DFT results

| compound | space group | system | functional | remark | result |
|---|---|---|---|---|---|
| amorphous Co50Mo50 | - | melt-quenched, begun with parallel moments, atoms at rest | r2SCAN + Kubo-Greenwood on PBEsol geometries | the same calculation in PBEsol missed its lab check on glasses; this functional tends to overestimate metals' moments; a learned potential made the glass | residual resistivity of the spin channel parallel to the starting moments 220 μΩ cm; residual resistivity for spin opposite the initial magnetization, that channel alone 260 μΩ cm |
| cubic cobalt monosilicide (CoSi) | #198 | randomly located oxygen interstitial defects (O_i), 12.0 per 100 lattice sites, begun with parallel moments, atoms at rest, averaged over directions | r2SCAN + Kubo-Greenwood on PBEsol geometries | not checked against measurements; unreliable and perhaps mostly an artifact, as the method gives even the perfect crystal a sizable resistivity; the host has few or slow carriers, so it may be off severalfold; functionals differ widely on it; some moments ended antiparallel, which may not be the lowest order; a cell changed shape, which a film might not allow; not fully relaxed; this functional tends to overestimate metals' moments | spin-up residual resistivity (spin parallel to the initial moments) 790 μΩ cm; spin-resolved residual resistivity for spin opposite to the starting magnetization 1600 μΩ cm |
| cubic ruthenium aluminide (RuAl) | #221 | anti-site disordering, long-range order parameter 0.75, where 1 is ordered and 0 random, begun with parallel moments, atoms at rest, averaged over directions | LDA + Kubo-Greenwood on PBEsol geometries | not checked against measurements | spin-up residual resistivity (spin parallel to the initial moments) 320 μΩ cm; spin-resolved residual resistivity for spin opposite to the starting magnetization 320 μΩ cm |
| tetragonal molybdenum disilicide (MoSi2) | #139 | randomly distributed Mo_Si substitutional defects, 5.8 per 100 lattice sites, or 9% of the Si sites, begun with parallel moments, atoms at rest, averaged over directions | PBEsol + Kubo-Greenwood | the true value may be far higher, owing to localization; the host has few or slow carriers, so it may be off severalfold; run without spin, though such a defect may be magnetic; relaxed without spin | spin-up residual resistivity (spin parallel to the initial moments) 790 μΩ cm; spin-resolved residual resistivity for spin opposite to the starting magnetization 790 μΩ cm |